Computed values

SnGeTe2 (P4/mmm) | MACE-MPA-0 (machine-learned potential) (remark: doubtful: the cell and its end members may not have kept one structure) | mixing enthalpy with respect to Fm-3m SnTe and Fm-3m GeTe 25.42 meV atom⁻¹